Simulation summary

* reaction C$_2$F$_5$CH=CH$_2$(g) + e⁻ → CH$_2$CHCF$_2$CF$_2$⁺(g) + F(g) + 2e⁻, parent molecule: 3,3,4,4,4-pentafluoro-1-butene: r2SCAN-D4//ωB97X-D3(BJ) thermodynamic threshold (T = 0 K) 13.51 eV
* I-loss channel forming GeCl$_3$⁻ in DEA to gaseous GeCl$_3$I: CCSD(T)//ωB97X-D3(BJ) (remark: not checked against measurements) thermodynamic threshold (T = 0 K) -1.31 eV